Computed values

crystal, space group, functional, Reuss bulk modulus KR at 300 K (r2SCAN) [GPa]
Hf3Au2C2, "R-3m, no. 166", "r2SCAN, Reuss's bound at 300 K", 166.6
Al2W3N6, P63/mcm, "r2SCAN, Reuss's bound at 300 K", 290.1
K4TeSe, "P4/mmm, no. 123", "r2SCAN+rVV10, Reuss's bound at 300 K", 15.2
Y2Cu5Be2Al3, "C2/m, no. 12", "r2SCAN, Reuss's bound at 300 K", 106.2
Sc2Ir3Al9, C2/c, "r2SCAN, Reuss's bound at 300 K", 139.3
Ta6Au3N2, "C2/m, no. 12", "r2SCAN, Reuss's bound at 300 K", 209.9
YZrAs2, "R-3m, no. 166", "r2SCAN, Reuss's bound at 300 K", 98.8
copper(II) metavanadate, "P2_1/c, no. 14", "r2SCAN, Reuss's bound at 300 K", 25.5